scalar-relativistic MP2 predicts that a pair of neutral Ni and Zr atoms in vacuum (lowest electronic state found, relative to the separate atoms) (remark: not checked against measurements; less sure, as one determinant describes the pair poorly; far from CCSD(T), as second order isn't enough) has an interaction energy (2 Å apart) of -5.503 eV.

scalar-relativistic LDA predicts that an isolated pair of neutral Ar and I atoms (lowest electronic state found, relative to the separate atoms) (remark: not checked against measurements) has an interaction energy (3.25 Å apart) of -0.113 eV and an interaction energy (3.5 Å apart) of -0.092 eV.